Computed values

Task: estimate the r²SCAN result for Ba₃Au₃In₈ (Immm, #71).
Answer: avg. Bader vol. (Ba) 27.9 Å^3, avg. Bader vol. (Au) 28.9 Å^3 and avg. Bader vol. (In) 27.7 Å^3

Q: What does r²SCAN give for V₂CoRh₆ (Fmmm, #69)?
A: The avg. Bader vol. (V) is 8.8 Å^3, the avg. Bader vol. (Co) is 10.6 Å^3 and the avg. Bader vol. (Rh) is 15.2 Å^3.

Task: estimate the r²SCAN result for PtCu5Al6 (Immm).
Answer: avg. Bader vol. (Pt) 27.9 Å^3, avg. Bader vol. (Cu) 17.4 Å^3 and avg. Bader vol. (Al) 7.1 Å^3

Task: estimate the r²SCAN result for Rh6In5Ga (Cmmm).
Answer: avg. Bader vol. (Rh) 17.7 Å^3, avg. Bader vol. (In) 14.7 Å^3 and avg. Bader vol. (Ga) 12.2 Å^3

Q: What does r²SCAN give for Sr₂NH (Fd3̄m, #227)?
A: The avg. Bader vol. (Sr) is 20.1 Å^3, the avg. Bader vol. (N) is 21.7 Å^3 and the avg. Bader vol. (H) is 16.8 Å^3.

Task: estimate the r²SCAN result for ScCrPt₆ (P4/mmm, #123).
Answer: avg. Bader vol. (Sc) 9.0 Å^3, avg. Bader vol. (Cr) 9.6 Å^3 and avg. Bader vol. (Pt) 17.3 Å^3

Task: estimate the r²SCAN result for Sc₂TiAl (P4/mmm, #123).
Answer: avg. Bader vol. (Sc) 13.8 Å^3, avg. Bader vol. (Ti) 21.9 Å^3 and avg. Bader vol. (Al) 31.4 Å^3

Q: What does r²SCAN give for Sm10Au3As8O10 (I4/m)?
A: The avg. Bader vol. (Sm) is 16.9 Å^3, the avg. Bader vol. (Au) is 25.2 Å^3, the avg. Bader vol. (As) is 25.9 Å^3 and the avg. Bader vol. (O) is 14.8 Å^3.

Q: What does r²SCAN give for Nb4InC3 (P63/mmc)?
A: The avg. Bader vol. (Nb) is 12.7 Å^3, the avg. Bader vol. (In) is 22.9 Å^3 and the avg. Bader vol. (C) is 11.5 Å^3.

Q: What does r²SCAN give for NbVGaC (P-3m1)?
A: The avg. Bader vol. (Nb) is 13.4 Å^3, the avg. Bader vol. (V) is 9.7 Å^3, the avg. Bader vol. (Ga) is 18.7 Å^3 and the avg. Bader vol. (C) is 10.9 Å^3.

Q: What does r²SCAN give for Na₅Os₃O₁₂ (P31m, #157)?
A: The avg. Bader vol. (Na) is 8.1 Å^3, the avg. Bader vol. (Os) is 10.9 Å^3 and the avg. Bader vol. (O) is 14.2 Å^3.

Task: estimate the r²SCAN result for Mg₂HfPt (F4̄3m, #216).
Answer: avg. Bader vol. (Mg) 6.0 Å^3, avg. Bader vol. (Hf) 17.5 Å^3 and avg. Bader vol. (Pt) 41.2 Å^3

Task: estimate the r²SCAN+rVV10 result for Rb₃KTl₂I₆ (C2/m, #12).
Answer: avg. Bader vol. (Rb) 30.4 Å^3, avg. Bader vol. (K) 23.1 Å^3, avg. Bader vol. (Tl) 34.7 Å^3 and avg. Bader vol. (I) 59.7 Å^3

Task: estimate the r²SCAN result for Ta₄Nb₇ (P1̄, #2).
Answer: avg. Bader vol. (Ta) 18.9 Å^3 and avg. Bader vol. (Nb) 17.5 Å^3

Q: What does r²SCAN+U give for La₂CoTiO₆ (P2₁/c, #14)?
A: The avg. Bader vol. (La) is 17.5 Å^3, the avg. Bader vol. (Co) is 8.8 Å^3, the avg. Bader vol. (Ti) is 6.6 Å^3 and the avg. Bader vol. (O) is 12.2 Å^3.

Q: What does r²SCAN give for CaPd₃Cu₈ (P3m1, #156)?
A: The avg. Bader vol. (Ca) is 11.5 Å^3, the avg. Bader vol. (Pd) is 17.5 Å^3 and the avg. Bader vol. (Cu) is 12.2 Å^3.

Q: What does r²SCAN+rVV10 give for AuInSe2 (I-42m)?
A: The avg. Bader vol. (Au) is 27.9 Å^3, the avg. Bader vol. (In) is 19.2 Å^3 and the avg. Bader vol. (Se) is 31.9 Å^3.

Task: estimate the r²SCAN result for Nb₂Fe₃Pt (P6₃/mmc, #194).
Answer: avg. Bader vol. (Nb) 14.9 Å^3, avg. Bader vol. (Fe) 12.4 Å^3 and avg. Bader vol. (Pt) 19.9 Å^3

Q: What does r²SCAN+U give for Ca₃Cu₂Ni(PO₄)₄ (P2₁, #4)?
A: The avg. Bader vol. (Ca) is 12.2 Å^3, the avg. Bader vol. (Cu) is 10.2 Å^3, the avg. Bader vol. (Ni) is 9.3 Å^3, the avg. Bader vol. (P) is 2.8 Å^3 and the avg. Bader vol. (O) is 15.0 Å^3.

Q: What does r²SCAN give for Y2Ni3Sn5 (Cmc21)?
A: The avg. Bader vol. (Y) is 15.9 Å^3, the avg. Bader vol. (Ni) is 16.6 Å^3 and the avg. Bader vol. (Sn) is 23.7 Å^3.

Task: estimate the r²SCAN result for Ta2Ni2Ir (P4/mbm).
Answer: avg. Bader vol. (Ta) 12.5 Å^3, avg. Bader vol. (Ni) 12.5 Å^3 and avg. Bader vol. (Ir) 19.8 Å^3

Task: estimate the r²SCAN+rVV10 result for Rb2BaCaBr6 (P21/c).
Answer: avg. Bader vol. (Rb) 29.7 Å^3, avg. Bader vol. (Ba) 27.9 Å^3, avg. Bader vol. (Ca) 13.7 Å^3 and avg. Bader vol. (Br) 45.2 Å^3

Q: What does r²SCAN give for FeZn₂Al (I4/mmm, #139)?
A: The avg. Bader vol. (Fe) is 15.4 Å^3, the avg. Bader vol. (Zn) is 14.1 Å^3 and the avg. Bader vol. (Al) is 8.8 Å^3.

Task: estimate the r²SCAN result for Ta₃Mn₄Ga (P4/mmm, #123).
Answer: avg. Bader vol. (Ta) 15.3 Å^3, avg. Bader vol. (Mn) 13.6 Å^3 and avg. Bader vol. (Ga) 16.1 Å^3

Task: estimate the r²SCAN result for Ca₂Rh₃Ga₅ (Ibam, #72).
Answer: avg. Bader vol. (Ca) 13.4 Å^3, avg. Bader vol. (Rh) 21.9 Å^3 and avg. Bader vol. (Ga) 17.5 Å^3

Q: What does r²SCAN+rVV10 give for Sn₆PTe₃Se₂ (C2/m, #12)?
A: The avg. Bader vol. (Sn) is 23.8 Å^3, the avg. Bader vol. (P) is 26.1 Å^3, the avg. Bader vol. (Te) is 35.8 Å^3 and the avg. Bader vol. (Se) is 29.6 Å^3.

Q: What does r²SCAN give for Hf₂Ni₂Ag (P4/mbm, #127)?
A: The avg. Bader vol. (Hf) is 13.8 Å^3, the avg. Bader vol. (Ni) is 16.2 Å^3 and the avg. Bader vol. (Ag) is 20.3 Å^3.

Q: What does r²SCAN+rVV10 give for C₁₀H₁₀O₄S₂ (P1̄, #2)?
A: The avg. Bader vol. (C) is 9.0 Å^3, the avg. Bader vol. (H) is 4.7 Å^3, the avg. Bader vol. (O) is 16.3 Å^3 and the avg. Bader vol. (S) is 23.5 Å^3.

Q: What does r²SCAN give for Rh6CuIn5 (Cmmm)?
A: The avg. Bader vol. (Rh) is 17.6 Å^3, the avg. Bader vol. (Cu) is 12.0 Å^3 and the avg. Bader vol. (In) is 14.5 Å^3.

Task: estimate the r²SCAN result for FrY(CO₃)₂ (C2/c, #15).
Answer: avg. Bader vol. (Fr) 35.5 Å^3, avg. Bader vol. (Y) 12.5 Å^3, avg. Bader vol. (C) 3.0 Å^3 and avg. Bader vol. (O) 15.4 Å^3

Q: What does r²SCAN give for SrY₂PtO₆ (P2₁/c, #14)?
A: The avg. Bader vol. (Sr) is 16.4 Å^3, the avg. Bader vol. (Y) is 13.1 Å^3, the avg. Bader vol. (Pt) is 12.8 Å^3 and the avg. Bader vol. (O) is 13.7 Å^3.

Q: What does r²SCAN give for dolerophanite (Cu₂O(SO₄))?
A: The avg. Bader vol. (Cu) is 10.3 Å^3, the avg. Bader vol. (S) is 3.5 Å^3 and the avg. Bader vol. (O) is 14.0 Å^3.